Calculated properties

compound	space group	case	theory	density of states within about 0.4 eV of the Fermi energy [states/eV per atom]
CaAgZnSi2	I-4m2	-	r2SCAN	0.185
CaAu6Zn6	P6/mmm	neutral interstitial hydrogen, calculated in a cell of 39 atoms	HSE06	0.271